monoclinic HfO2 in P21/c, vacancy of O, on the O site with 3 Hf neighbours at a mean 2.08 Å, net spin 0 μB at charge +2 and 1 μB at charge +1 by r²SCAN (remark: such energies were too low in their lab check) => vertical PL energy, conduction band electron captured by the defect at q = +2 0.56 eV, vertical defect-to-conduction-band transition energy, initial charge +1 2.94 eV